First-principles data

CuRh₂Sb [I4/mmm]; r2SCAN+rVV10; plasma frequency along a 5.15 eV; plasma frequency along b 5.15 eV; plasma frequency along c 7.40 eV; highest plasma frequency of any direction 7.40 eV